Simulation summary

Q: What does PBE give for AlGa2O6Sc in Cm, No. 8?
A: The formation energy referenced to the C2/m phases of GaAlO3 and GaScO3 is 30.11 meV atom⁻¹.